Simulation summary

Within r2SCAN+rVV10 with HSE06 band edges, hydrogen at an interstitial site in ordered Cd0.75Zn0.25Te [P-43m] (in the growth that favours it most) is found to have a defect formation energy at mid-gap of 1.95 eV. A cadmium-site vacancy in CdGaSbSe [R3m] (in the growth that favours it most) was studied in r2SCAN+rVV10 with HSE06 band edges (remark: further charges may be stable), where its defect formation energy at mid-gap equals 1.18 eV. Within r2SCAN with HSE06 band edges, fluorine incorporated on the oxygen sublattice in SrWO4 [P4/nbm] (in the growth that favours it most) (remark: further charges may be stable) is found to have a defect formation energy at mid-gap of 0.25 eV. Sc vacancy in ScAl3C3 [P63/mmc] (in the growth that favours it most) was studied in r2SCAN with HSE06 band edges, where its defect formation energy at mid-gap equals 2.94 eV. Sn on Bi's site in Bi2Si3O9 [P63/m] (in the growth that favours it most) was studied in r2SCAN with HSE06 band edges, where its defect formation energy at mid-gap equals 1.49 eV. Within r2SCAN+rVV10 with HSE06 band edges, arsenic incorporated on the germanium sublattice in GeSe2 [Fdd2] (site 16b at 0.12 0.14 -0.02, in the growth that favours it most) is found to have a defect formation energy at mid-gap of 0.95 eV. Magnesium incorporated on the actinium sublattice in Rb3Ac2BiS6 [C2/m] (in the growth that favours it most) was studied in r2SCAN+rVV10 with HSE06 band edges (remark: further charges may be stable), where its defect formation energy at mid-gap equals 0.27 eV. Hydrogen at an interstitial site in K3Au3Sb2 [R-3m] (in the growth that favours it most) was studied in r2SCAN+rVV10 with HSE06 band edges, where its defect formation energy at mid-gap equals 1.44 eV. Magnesium incorporated on the aluminum sublattice in ordered In0.75Al0.25As [P-43m] (in the growth that favours it most) was studied in r2SCAN+rVV10 with HSE06 band edges, where its defect formation energy at mid-gap equals 0.41 eV. Within r2SCAN with HSE06 band edges, a sulfur-site vacancy in olivine-type Mg2GeS4 (site 8d at 0.17 0.52 0.25, in the growth that favours it most) (remark: further charges may be stable) is found to have a defect formation energy at mid-gap of 1.49 eV. A gallium-site vacancy in alpha-Ga2O3 (in the growth that favours it most) was studied in r2SCAN with HSE06 band edges, where its defect formation energy at mid-gap equals 4.62 eV. Within r2SCAN+rVV10 with HSE06 band edges, I on Te's site in Bi2Te3 [C2/m] (site 4i at 0.43 0 0.14, in the growth that favours it most) is found to have a defect formation energy at mid-gap of 0.58 eV.